Computed values

Calculations on a slab model of the antipolar orthorhombic Pbca Hf0.5Zr0.5O2 (100) surface (free-standing, 6 cation layers) (indexed on a 10.0 × 5.2 × 5.1 Å cell, Hf and Zr in alternate planes, with 1 HCl taken up on each face per 27 Å² cell) with one-shot HSE06 on r2SCAN+rVV10 orbitals and geometries (remark: not checked against measurements; the bare film is only metastable; sensitive to the arrangement of H) yield an ionisation potential shift relative to the clean slab (measured from the bulk valence band maximum, averaged over the two faces) of 0.53 eV.

With r2SCAN+rVV10, we obtain for a free-standing (101) slab of polar orthorhombic (Pca21) ZrO2 with 8 cation layers (polar axis c, at -1.5% biaxial strain, with 1 × (OH⁻ added on the positive face and H⁺ added on the negative face) per 36 Å² cell) (remark: not checked against measurements; the bare film is only metastable; sensitive to the arrangement of H) an ionisation potential shift relative to the clean slab (measured from the bulk valence band maximum, averaged over the two faces) of -0.37 eV.